At the HSE06+D3 level, AgGaTe2 (I-42d) shows a calculated minimum vertical gap between the valence and conduction bands of 1.39 eV, a calculated band gap with SOC of 1.17 eV, a D_calc of 6.15 g cm⁻³ and an energy above the lowest-energy combination of other phases of -19 meV/atom. Experiment gives it a band gap of 1.32 eV (chalcopyrite, 298 K, direct), a band gap of 1.32 eV (chalcopyrite, direct) and a density of 6.05 g/cm³ (chalcopyrite, X-ray).
At the the Boltzmann equation for a metal (r²SCAN, scaled by Ziman's formula, with PBEsol's spin-orbit correction) level, PtPb2 (I4/mcm) shows a r2SCAN Ziman electron-phonon resistivity at 77 K, SOC-corrected where applicable of 17.50 μΩ cm.
According to r²SCAN+rVV10, NbPdTi2 (P4/mmm) has an enthalpy of formation of -0.32 eV/atom.
According to r2SCAN, C4Ta2Ti3 (P-3m1) has a bulk modulus B of 260 GPa.
At the r2SCAN level, a (001)-oriented surface of BaLi10Mg2 (Fmmm) shows a surface energy γ of 0.44 J m⁻².
According to r2SCAN, the (11-23) surface of NaAuTe (P63/mmc) has a surface energy γ of 0.24 J m⁻².
At the HSE06 level, iron orthogermanate (Fd-3m) (temperature: 300) (remark: without scattering by spins, k-mesh untested) shows a maximum directional lattice thermal conductivity κ_lat at T = 300 K (BTE with HSE06 force constants) of 11.89 W/(m·K), a directionally averaged lattice thermal conductivity κL of the isotopically pure crystal at 300 K from the HSE06 phonon BTE of 11.61 W/(m·K), a lattice thermal conductivity κa at 300 K (Boltzmann transport, HSE06 hybrid functional) of 11.89 W/(m·K), a lattice contribution to the thermal conductivity along b at 300 K (Boltzmann transport, HSE06 hybrid functional) of 11.89 W/(m·K) and a HSE06 κph(300 K) along the crystallographic c axis from the Peierls–Boltzmann equation of 10.77 W/(m·K).
At the r²SCAN+rVV10 level, As2FeSc6 (P-62m) shows a maximum on-site magnetic moment of 2.21 μ_B, a μ_0M_s of 0.04 T, an abs((N_↑ − N_↓)/(N_↑ + N_↓)) at EF of 38 % and a ferromagnetic stabilization energy relative to the lowest competing magnetic order of 9 meV per magnetic atom.
At the Boltzmann equation in r²SCAN level, wurtzite-derived Mg2N3P shows a proportion of κL due to wave-like phonon tunnelling at 300 K (Boltzmann equation, r2SCAN) of 1.52 %, a ratio of κL in the most conductive direction to that in the least conductive at 300 K (Boltzmann transport, r²SCAN) of 1.40, a worst-direction phonon thermal conductivity kph at 300 K (Boltzmann transport, r2SCAN) of 22.46 W/(m·K), an average phonon linewidth-to-frequency ratio at 300 K from the Boltzmann transport equation with r2SCAN of 0.90 % and an average lattice thermal conductivity at 300 K (r2SCAN) of 27.47 W/(m·K).
At the r²SCAN, for the best-conducting or the mean polarisation level, FeSiB (Cmcm) (remark: above a zero of ε1 at 1.89 eV that is too damped to count) shows an energy ħω_pl of the lowest plasma resonance (highest-conductivity or mean polarisation) of 21.79 eV.
At the r²SCAN+rVV10 level, AlIn3Sb4 (I-42m) shows a bulk modulus B of 49 GPa.
At the r²SCAN+rVV10 level, BaO2Rb2 (P21/c) shows a total magnetic moment per atom of 0.00 μB per atom.
According to r2SCAN, Ti6SiN4 (Cmcm) has a r2SCAN electron-phonon resistivity at 300 K in the lowest-resistivity direction of 46.22 μΩ cm.
At the Boltzmann equation in r²SCAN level, brownmillerite-type dicalcium aluminate shows a proportion of κL due to wave-like phonon tunnelling at 300 K (Boltzmann equation, r2SCAN) of 16.13 %, a ratio of κL in the most conductive direction to that in the least conductive at 300 K (Boltzmann transport, r²SCAN) of 1.33, a worst-direction phonon thermal conductivity kph at 300 K (Boltzmann transport, r2SCAN) of 4.67 W/(m·K), an average phonon linewidth-to-frequency ratio at 300 K from the Boltzmann transport equation with r2SCAN of 3.34 % and an average lattice thermal conductivity at 300 K (r2SCAN) of 5.46 W/(m·K).
At the r2SCAN level, N3Sc2Zr2 (C2/m) shows a D_calc of 5.51 g cm⁻³, an energy above the lowest-energy combination of other phases of 77 meV/atom, an energy of cohesion of 6.60 eV/atom and a DOS at the Fermi level of 0.33 per eV per atom.
At the r2SCAN level, B3Mo7 (P63mc) shows a modulus of rigidity of 102 GPa and a Young's modulus (Y) of 274 GPa.
At the derived from AMSET without the carriers' screening of phonons (r²SCAN's bands fitted to HSE06's, with spin-orbit coupling), and from the phonons' Boltzmann equation (r²SCAN+rVV10) level, S6Sb3Y (P21/m) shows an n-type zT_max at 600 K with κ_lat extrapolated from 300 K of 0.211.
According to r2SCAN, InSr3Zn (Cmcm) has a modulus of rigidity of 15 GPa and a Young's modulus (Y) of 37 GPa.
According to r²SCAN, harmonic, Cd2Zn (Fm-3m) has a softest optical mode frequency at the Γ point (r2SCAN, negative for an unstable mode) of 97 1/cm, a highest zone-centre mode frequency from r²SCAN, neglecting LO–TO splitting of 149 1/cm, a r2SCAN minimum phonon frequency ω_min over cell-doubling modes (< 0 if imaginary) of 37 1/cm, a r2SCAN most negative phonon frequency (0 if no imaginary modes) of 0 1/cm, a max. phonon freq. (r2SCAN) of 167 1/cm and an avg. phonon freq. (DFT, r2SCAN) of 98 1/cm.
According to PBEsol, a (210)-oriented surface of AsRhTi (Pnma) has a work function of 4.41 eV.
At the Boltzmann equation in the hybrid HSE06, with Ge's mass set to 164.6 level, Na2MgGeO4 (Pc) (temperature: 300, mass of: Ge, mass: 164.6) shows an off-diagonal share of the phonon thermal conductivity at 300 K in an HSE06 BTE calculation with the mass of one atomic species changed of 5.00 %, a HSE06-BTE ratio of four-phonon to total scattering for heat-conducting modes at T = 300 K, with the mass of one atomic species altered of 6.0 %, a Λ50% of κL accumulation (300 K, BTE, HSE06, one element's mass changed) of 65.8 nm, a κL along a at 300 K (HSE06 BTE, one element's mass changed) of 7.15 W/(m·K), a lattice thermal conductivity along the b axis at 300 K from the Boltzmann transport equation in HSE06 with the atomic mass of one element changed of 6.09 W/(m·K) and a lattice thermal conductivity along the c axis at 300 K (BTE, HSE06) with the atomic mass of one element altered of 7.66 W/(m·K).
At the r2SCAN level, MgN2Ti (P2/c) shows a volume of 9.8 A^3/atom.
At the the bands' velocities (r²SCAN, with PBEsol's spin-orbit correction) level, InNi3Sn2 (P6/mmm) shows a plasma energy ħω_p calculated with r2SCAN, including any SOC shift of 4.44 eV.
At the HSE06 level, Al3Ba3N5 (P-1) shows a calculated minimum vertical gap between the valence and conduction bands of 2.93 eV and a calculated band gap with SOC of 2.79 eV.